Computed values

compound  symmetry  system  functional  remark  calculated smallest direct gap [eV]  observed
S3Sc2  C2/c  -  r²SCAN  -  1.464  S3Sc2 (Fddd): band gap = 2.78 eV
In2S5Zn2  R3m  -  r2SCAN+D3(BJ)  -  0.389  band gap = 2.62 eV (IIIa, 300 K, direct, E perpendicular to c, reflection)
K5AuCl4  C2/m  (010) surface, 8.9 Å film  HSE  -  3.813  -
(100) AgF3 surface  Pnma  8.6 Å thick film  HSE  doubtful  0.553  -
(010) Au2ORb4 surface  C2/m  4.3 Å thick film  HISS+SOC  -  2.253  -
AlPtTa  F-43m  -  HSE  -  1.210  -
(10-10) P2Sr3 surface  P-3m1  17.6 Å thick film  r²SCAN  -  0.481  -
(010) I2O4Pb3Te surface  Amm2  11.4 Å thick film  HISS+SOC  -  3.021  -
(100) AlI4Na surface  I-4  10.7 Å thick film  HSE  -  4.920  -
(11-20) Cd2P2Ra surface  P-3m1  4.4 Å thick film  HSE  -  1.509  -
(100) BrCs2I3Sn surface  Immm  14.4 Å thick film  AM05  -  1.326  -
(010) SSe2Zn3 surface  Cc  17.6 Å thick film  HISS  -  3.266  -
vacancy-ordered double perovskite Cs2TeBr6  Fm-3m  -  GGA-PBEsol  -  2.187  -
AlInS2Se  Cmc2_1  -  HSE12  -  3.111  -
CsYbI3  Pnma  -  HSE  4f levels left out  5.193  -
(11-20) La2LiO6Ta surface  R-3  5.7 Å thick film  HSE  -  5.197  -